Calculated properties

SiO2 [P3121], cleavage on the (01-11) plane, α-quartz structure by r2SCAN (remark: this method missed its lab check; the slab may have begun to change phase, so it may depend on the thickness; the clean faces are a reconstruction, which may need heat to form; may depend on the slab's thickness; the indices depend on the axes' setting, which may be turned 180° about c from the usual one; leaves out plastic flow and lattice trapping) -> Griffith mode-I fracture toughness (lowest over the crack front's directions) 0.47 MPa m^0.5, Griffith mode-I fracture toughness (highest over the crack front's directions) 0.495 MPa m^0.5